DFT results

With rev-vdW-DF2//r2SCAN+rVV10, we obtain for the reaction Si2H6(g) → Si2H5* + H* (dissociative adsorption) at two neighbouring rebonded atoms at a step's foot (bare Si and bare Si) on otherwise H-saturated Si(001)(2×1) containing rebonded SB steps (4.73 nm² surface cell) (remark: not checked against measurements) an energy of adsorption before reaction, with negative values for bound states of -0.46 eV and a reaction energy from separated reactants to product of -2.58 eV.